Computed values

crystal  case  functional  ⁶⁹Ga quadrupolar coupling constant CQ [MHz]  η_EFG  atomic spin population (Voronoi partitioning) [electrons]  s-orbital spin population in the atom's PAW sphere [electrons]  p-projected spin magnetization within the atom's PAW sphere [electrons]  atomic d spin population ρd (PAW sphere) [electrons]
wurtzite GaN  point defect Pd(Ga), charge +1, spin 1, about C3v symmetry, nucleus: Ga with 4 N at 1.93 to 1.94 Å, 3.24 Å from the atom with the most spin, mean of 6 alike  hybrid DFT (HSE06)  7.84  0.60  0.005  -0.002  -0.001  0.007